Formula  Space group  Functional  Volume [Å³ per atom]
Bi3Ca2  #12  GGA-PBEsol  31.3
Ca4Sb2N  #139  r²SCAN  26.1